With r²SCAN, we obtain for rhombohedral Re5WSc3 (space group No. 166) a modulus of rigidity of 81 GPa and an E-modulus of 218 GPa.
With r²SCAN, we obtain for the (1 0 0) surface plane of orthorhombic GaSi3C3N (space group No. 25) a surface energy γ of 3.19 J m⁻².